Computed values

Calculations on GaAl$_{2}$In$_{2}$BP$_{6}$ in Cm, no. 8 with PBEsol yield a V/N of 20.1 A^3/atom.

With PBEsol, we obtain for Mg$_{3}$Zr in P6$_{3}$/mmc, no. 194 a density of states within about 0.4 eV of the Fermi energy of 0.671 states/eV per atom.

Calculations on K$_{2}$HOCl in P2$_{1}$/m, no. 11 with WC yield an electron effective mass of 0.47 m₀.

With HSE06, we obtain for O substituting for C (site 1 of 2) in Nb4AlC3 in P63/mmc (4.17% O) a density of states within about 0.4 eV of the Fermi energy of 0.271 states/eV per atom.

Calculations on the (110) AgInSn$_{2}$ surface in P4/mmm, no. 123 (11.7 Å thick film) with PBEsol yield a density of states within about 0.2 eV of the Fermi energy of 0.472 states/eV per atom.

With SG4, we obtain for La$_{3}$NiIn$_{5}$ in P31m, no. 157 a density of states within about 0.4 eV of the Fermi energy of 0.607 states/eV per atom.

With LDA, we obtain for the (100) indium bismuthide surface in I4/m, no. 87 (12.0 Å thick film) a density of states within about 0.2 eV of the Fermi energy of 0.562 states/eV per atom.

With r²SCAN+SOC, we obtain for Pd2Au3In in Fddd a density of states within about 0.4 eV of the Fermi energy of 0.320 states/eV per atom.

With PBEsol, we obtain for Ba$_{3}$As$_{2}$S$_{8}$ in P$\bar{3}$m1, no. 164 a hole effective mass (harmonic mean over directions) of 0.640 m₀, an arithmetic mean of the Voigt and Reuss shear moduli of 17.38 GPa, a VRH-averaged elastic modulus E of 45.09 GPa, an elastic stiffness constant C$_{11}$ of 57.46 GPa, an elastic stiffness constant C$_{12}$ of 31.29 GPa and an elastic stiffness constant C$_{13}$ of 14.34 GPa.

Calculations on the (101) surface of Ti3FeIr2 in P4/mmm (14.0 Å film) with r2SCAN yield a mean nearest-neighbour distance of 2.536 Å, a slab thickness between the outermost nuclei of 13.05 Å and a shortest interatomic contact of 2.364 Å.

With r²SCAN+D3(BJ), we obtain for the Ni$_{Nb}$ defect in 2H-niobium disulfide (sublattice concentration 1/8) a lattice parameter a of 3.310 Å, a c lattice constant of 11.95 Å, a mean distance between the dopant and its 6 nearest neighbours of 2.418 Å and a lattice volume change on a per-atom basis of -1.359 %.

Calculations on In$_{2}$Ga$_{5}$Sb$_{7}$ in P1, no. 1 with LAK yield a theoretical maximum bandgap in the neighbourhood of the Fermi energy of 0.487 eV and a theoretical highest occupied to lowest unoccupied eigenvalue gap of 0.487 eV.

Calculations on PdIn in Pm$\bar{3}$m, no. 221 with HSE06 yield a density of states within about 0.4 eV of the Fermi energy of 0.291 states/eV per atom.

With HSEsol, we obtain for Ba3AlSb2SO8 in P-1 (close pair) a density of states within about 0.4 eV of the Fermi energy of 0.080 states/eV per atom.

Calculations on the (110) D03 Ta$_{3}$W surface (9.2 Å thick film) with PET-OMat-S (machine-learned potential) yield a surface energy σ of 2.41 J/m^2.

Calculations on PoSe3 in Im-3m with PBEsol yield a formation enthalpy of 0.07 eV per atom.

With EAM (force field), we obtain for TiMo$_{8}$ in C2/m, no. 12 a lowest optical phonon frequency at Γ (imaginary shown as negative) of 164.1 cm^-1.

Calculations on cobalt phosphoselenide in Pca2$_{1}$, no. 29 with r2SCAN (remark: doubtful) yield a hole effective mass (harmonic mean over directions) of 0.454 m₀.

With PBEsol, we obtain for BaSrY2O5 in Cm a V/N of 16.5 A^3/atom.

Calculations on the (010) FeAuSb$_{4}$ surface in P2$_{1}$/c, no. 14 (12.8 Å thick film) with PBEsol yield a surface energy σ of 0.72 J/m^2.

With PET-MAD-S 1.6 (machine-learned potential), we obtain for the Al$_{Sn}$ defect (site 2 of 3) in Sn$_{3}$Ge$_{2}$ in F222, no. 22 (sublattice concentration 1/18) a substitution energy E$_{sub}$ of 0.09 eV.

With rMS-RPBEl, we obtain for a neutral Al vacancy (4-fold site) in SrAl in Cmcm (32-atom cell, Al-rich) (remark: doubtful: it includes the strain energy of another functional's geometry) a defect formation energy of 1.04 eV.

Calculations on Hf2GaC in Cmcm with r2SCAN yield a theoretical VBM–CBM gap of 0.00 eV.

With PBEsol, we obtain for the neutral Pd$_{Au}$ defect (8-fold site) in SrPdAu$_{4}$ in P$\bar{6}$m2, no. 187 (36-atom simulation cell) (remark: doubtful) a density of states within about 0.4 eV of the Fermi energy of 0.247 states/eV per atom.

With PET-MAD-S 1.6 (machine-learned potential), we obtain for TiRh$_{6}$Al$_{5}$ in Cmmm, no. 65 a lowest optical phonon frequency at Γ (imaginary shown as negative) of 125.3 cm^-1.

Calculations on CoCuIn$_{2}$ in P4/mmm, no. 123 with PBEsol yield a density of states within about 0.4 eV of the Fermi energy of 0.495 states/eV per atom and a largest atomic spin magnetic moment of 0.678 μB.

With r2SCAN, we obtain for TlInF$_{3}$ in C2/m, no. 12 a formation enthalpy of -2.29 eV per atom.

Calculations on the (110) LaNb$_{2}$O$_{6}$ surface in C2/m, no. 12 (3.7 Å thick film) with r2SCAN yield a surface energy σ of 0.83 J/m^2.

With PBEsol, we obtain for the (010) surface of CaLa2Ni4Ga2 in C2/m (6.2 Å film) a surface energy σ of 1.32 J/m^2.

With r2SCAN, we obtain for the (11$\bar{2}$0) LaYSeS surface in R3m, no. 160 (8.0 Å thick film) a theoretical VBM–CBM gap of 0.00 eV.

Calculations on the (100) surface of NaHgPS4 in I-4 (9.5 Å film) with HSE06 (remark: doubtful: the cells may differ in a second way, such as a distortion that only some of them made, so their differences needn't come from the stated change) yield a theoretical VBM–CBM gap of 3.52 eV.

With MACE-MPA-0 (machine-learned potential), we obtain for Sn substituting for In in InAl3P4 in P-4m2 (1 in 4) a substitution energy E$_{sub}$ of 0.52 eV.